Simulation summary

At the r²SCAN+U level, RbMn2PuBr8 (P-3) shows a sizes of spin moments (with spin-orbit coupling, Mn) of 4.37 μB, a sizes of spin moments (with spin-orbit coupling, Pu) of 4.68 μB and a net spin moment (with spin-orbit coupling) of 14.85 μB per formula unit.
At the r²SCAN+rVV10 level, UAu<sub>2</sub>Tl<sub>2</sub>Te<sub>4</sub> (C2/m, monoclinic) shows a sizes of spin moments (with spin-orbit coupling, U) of 2.07 μB.
According to r²SCAN, Al<sub>2</sub>FeZr<sub>3</sub>Hf<sub>3</sub> (P-62m, hexagonal) has a sizes of spin moments (with spin-orbit coupling, Fe) of 1.34 μB.
At the r²SCAN level, Na3MnPu2S6 (C2/m) shows a sizes of spin moments (with spin-orbit coupling, Mn) of 4.41 μB, a sizes of spin moments (with spin-orbit coupling, Pu) of 4.22 μB and a net spin moment (with spin-orbit coupling) of 13.69 μB per formula unit.
At the r²SCAN level, RhPt6Sn (P4/mmm) shows a sizes of spin moments (with spin-orbit coupling, Rh) of 0.89 μB.
At the r²SCAN+U level, SnNiLa<sub>2</sub>O<sub>6</sub> (P2<sub>1</sub>/c, monoclinic) shows a sizes of spin moments (with spin-orbit coupling, Ni) of 1.71 μB.
According to r²SCAN, SnV<sub>2</sub>Ti (Ama2, orthorhombic) has a sizes of spin moments (with spin-orbit coupling, Ti) of 0.18 μB.
According to r²SCAN, RuMgLaRaO<sub>6</sub> (I-4, tetragonal) has a sizes of spin moments (with spin-orbit coupling, Ru) of 1.52 μB.
At the r²SCAN level, Ta<sub>2</sub>AgBa<sub>3</sub>O<sub>9</sub> (C2/m, monoclinic) shows a sizes of spin moments (with spin-orbit coupling, Ag) of 0.47 μB.
At the r²SCAN level, Mn<sub>2</sub>MoTa<sub>3</sub> (P4/mmm, tetragonal) shows a sizes of spin moments (with spin-orbit coupling, Mn) of 0.12 μB and a net spin moment (with spin-orbit coupling) of 0.20 μB per formula unit.
At the r²SCAN level, NpNiKS<sub>3</sub> (Cmcm, orthorhombic) shows a sizes of spin moments (with spin-orbit coupling, Ni) of 0.81 μB and a sizes of spin moments (with spin-orbit coupling, Np) of 2.85 μB.
At the r²SCAN level, Pu<sub>2</sub>Ce<sub>3</sub>O<sub>9</sub> (I-4m2, tetragonal) shows a sizes of spin moments (with spin-orbit coupling, Ce) of 0.21 μB, a sizes of spin moments (with spin-orbit coupling, Pu) of 3.75 μB and a net spin moment (with spin-orbit coupling) of 9.56 μB per formula unit.
At the r²SCAN level, IrSrO<sub>4</sub> (Pbcm, orthorhombic) shows a sizes of spin moments (with spin-orbit coupling, Ir) of 0.75 μB.
According to r²SCAN+U, PuCuAgO<sub>5</sub> (C2/c, monoclinic) has a sizes of spin moments (with spin-orbit coupling, Cu) of 0.61 μB and a sizes of spin moments (with spin-orbit coupling, Pu) of 1.08 μB.
At the r²SCAN level, PuNp<sub>2</sub>Li<sub>3</sub>Se<sub>6</sub> (C2/m, monoclinic) shows a sizes of spin moments (with spin-orbit coupling, Np) of 3.56 μB, a sizes of spin moments (with spin-orbit coupling, Pu) of 4.71 μB and a net spin moment (with spin-orbit coupling) of 12.60 μB per formula unit.
At the r²SCAN level, MnCuTlTeSe<sub>2</sub> (P2<sub>1</sub>/m, monoclinic) shows a sizes of spin moments (with spin-orbit coupling, Mn) of 3.68 μB, a sizes of spin moments (with spin-orbit coupling, Te) of 0.16 μB, a sizes of spin moments (with spin-orbit coupling, Se) of 0.13 μB and a net spin moment (with spin-orbit coupling) of 3.18 μB per formula unit.
At the r²SCAN level, Hg<sub>2</sub>KCs<sub>3</sub>F<sub>9</sub> (P-3m1, trigonal) shows a sizes of spin moments (with spin-orbit coupling, Hg) of 0.17 μB and a net spin moment (with spin-orbit coupling) of 0.97 μB per formula unit.
At the r²SCAN+U level, WTl<sub>4</sub>F<sub>6</sub> (P4/mnc, tetragonal) shows a sizes of spin moments (with spin-orbit coupling, W) of 1.47 μB and a net spin moment (with spin-orbit coupling) of 3.07 μB per formula unit.
At the r²SCAN+rVV10 level, RbMnThS3 (Cmcm) shows a sizes of spin moments (with spin-orbit coupling, Mn) of 3.68 μB and a net spin moment (with spin-orbit coupling) of 4.00 μB per formula unit.
According to r²SCAN, OsYbSr<sub>2</sub>O<sub>6</sub> (P2<sub>1</sub>/c, monoclinic) has a sizes of spin moments (with spin-orbit coupling, Yb) of 0.79 μB and a sizes of spin moments (with spin-orbit coupling, Os) of 1.27 μB.
At the r²SCAN level, MoSnCa<sub>2</sub>O<sub>6</sub> (P2<sub>1</sub>/c, monoclinic) shows a sizes of spin moments (with spin-orbit coupling, Mo) of 1.07 μB and a net spin moment (with spin-orbit coupling) of 2.00 μB per formula unit.
At the r²SCAN+rVV10 level, SrGdAuSe3 (Cmcm) shows a sizes of spin moments (with spin-orbit coupling, Gd) of 6.96 μB.
According to r²SCAN, Pt<sub>6</sub>IrRh (C2/m, monoclinic) has a sizes of spin moments (with spin-orbit coupling, Rh) of 0.73 μB, a sizes of spin moments (with spin-orbit coupling, Ir) of 0.33 μB and a net spin moment (with spin-orbit coupling) of 2.14 μB per formula unit.
At the r²SCAN+U level, VNbPaO<sub>6</sub> (P-31c, trigonal) shows a sizes of spin moments (with spin-orbit coupling, V) of 2.02 μB.